Calculated properties

With r²SCAN+rVV10, we obtain for an isolated Zr adatom on Ta(100) (remark: this method missed its lab check on barriers; functionals disagree on its spin) an E_a for hopping along the fast-diffusion direction of 0.532 eV.

With r²SCAN+rVV10, we obtain for Cr_1 on clean NiAl(110) (remark: this method missed its lab check on barriers) an E_a for hopping along the fast-diffusion direction of 0.276 eV and a hopping diffusion barrier E_hop along the next-easiest direction after the easiest of 0.407 eV.

Calculations on an isolated Re adatom on Cu(111) with r²SCAN+rVV10 (remark: this method missed its lab check on barriers) yield an E_a for hopping along the fast-diffusion direction of 0.022 eV.

With GGA-PBEsol, we obtain for a single Re adatom on Rh(111) (remark: the same calculation in r2SCAN+rVV10 missed its lab check on barriers) an E_a for hopping along the fast-diffusion direction of 0.481 eV.

With RPBE, we obtain for a single F adatom on Ru(10-10) (remark: the same calculation in r2SCAN+rVV10 missed its lab check on barriers; the program warned about an electronic state; the slab's magnetism may be an artefact) an E_a for hopping along the fast-diffusion direction of 0.044 eV.

With GGA-PBEsol, we obtain for a single Na adatom on Pt(111) (remark: the same calculation in r2SCAN+rVV10 missed its lab check on barriers) an E_a for hopping along the fast-diffusion direction of 0.026 eV.

With r²SCAN+rVV10, we obtain for one Ni adatom on the Ti(0001) surface biaxially compressed by 3% (remark: not checked against measurements; probably depends on the cell's size; the clean slab's structure differs between functionals) an E_a for hopping along the fast-diffusion direction of 0.112 eV.

Calculations on the Mo monomer on Al(111) with a quarter of the first-layer atoms replaced by Zn with r²SCAN+rVV10 (remark: not checked against measurements; a lower route may have been missed; a lower site may have been missed; the adatom is metastable, as it's lower once it enters or rearranges the surface; it may sink or react before it hops; the adatom is partly embedded, or the surface buckles under it; functionals disagree on its spin; the added element's arrangement is assumed) yield an E_a for hopping along the fast-diffusion direction of 0.346 eV.